{"formula": "ZrNiGe (zirconium nickel germanide)", "sg": "Pnma, #62", "case": "(001)-oriented surface, 7.3 Å slab", "xc": "HISS", "remark": "doubtful: it includes the strain energy of another functional's geometry", "surface energy σ [J m⁻²]": 2.70}
{"formula": "Nb2MoAlC2 (niobium molybdenum aluminum carbide)", "sg": "P3m1, #156", "case": "neutral molybdenum-site vacancy (3-fold site), 48-atom simulation cell, with respect to the elemental phases", "xc": "PET-MAD-S 1.6 (machine-learned potential)", "ΔEf [eV]": 1.56}
{"formula": "intermetallic ScIr2Ga4 (0001) surface", "sg": "R-3m, #166", "case": "6.9 Å slab", "xc": "DFT (r2SCAN)", "surface energy σ [J m⁻²]": 1.45}
{"formula": "InRhO3 (indium rhodium oxide)", "sg": "Pnma, #62", "case": "(001)-oriented surface, 5.3 Å slab", "xc": "DFT (r2SCAN)", "VBM depth below vacuum [eV]": 5.31}
{"formula": "Mg2C3 (magnesium sesquicarbide)", "sg": "P21/c, #14", "case": "fluorine at the carbon position (2-fold site), 1 out of 18", "xc": "optB88-vdW", "M_tot per cell [μB]": 1, "largest on-site spin moment [μB]": 0.339}
{"formula": "MnO (manganese(II) oxide)", "sg": "R-3m, #166", "case": "silver at the manganese position, doped at 1 in 14, biaxially strained by -3.6% in the (0001) plane", "measured": "undoped MnO (Fm-3m): band gap = 3.6 eV (298 K)", "xc": "hybrid DFT (HSE06)", "calculated width of the largest electronic gap close to EF [eV]": 1.676, "calculated HOMO-LUMO energy gap ΔEHL [eV]": 0.000, "M_tot per cell [μB]": 4, "largest on-site spin moment [μB]": 4.509}
{"formula": "V5S8 (pentavanadium octasulfide)", "sg": "C2/m, #12", "case": "antimony at the vanadium position (site 1 of 3), 1 out of 10", "xc": "v2-sregTM", "density of states N(E) averaged over approximately EF ± 0.4 eV [states/eV per atom]": 0.546, "spin polarisation of the electronic states near the Fermi level [%]": 13.95, "M_tot per cell [μB]": 2.509, "largest on-site spin moment [μB]": 1.737}
{"formula": "ZnWO4", "sg": "P21/c", "case": "(010) surface, 4.7 Å film", "xc": "hybrid DFT (HSE06)", "mean nearest-neighbor separation [Å]": 1.831, "film thickness measured between the outermost atomic centers [Å]": 4.077, "smallest interatomic separation [Å]": 1.782}
{"formula": "Y2CoNiB2N2", "sg": "P-4m2, #115", "case": "cadmium at the cobalt position, 1 out of 4", "xc": "r2SCAN+rVV10", "substitution energy E_sub [eV]": 2.47}
{"formula": "RhCoP (rhodium cobalt phosphide)", "sg": "P4/nmm, #129", "case": "(100)-oriented surface, 8.8 Å slab", "xc": "DFT (r2SCAN)", "density of states N(E) averaged over approximately EF ± 0.2 eV [states/eV per atom]": 0.930}
{"formula": "ScCuOS (101) surface", "sg": "P4/nmm, #129", "case": "13.2 Å slab", "xc": "sX-LDA", "remark": "doubtful: the cells may differ in a second way, such as a distortion that only some of them made, so their differences needn't come from the stated change", "conduction band minimum below the vacuum level [eV]": 3.39}
{"formula": "Ba2TlNbO6 (barium thallium niobium oxide)", "sg": "R-3, #148", "xc": "rev-vdW-DF2", "calculated width of the largest electronic gap close to EF [eV]": 1.976, "calculated HOMO-LUMO energy gap ΔEHL [eV]": 1.976}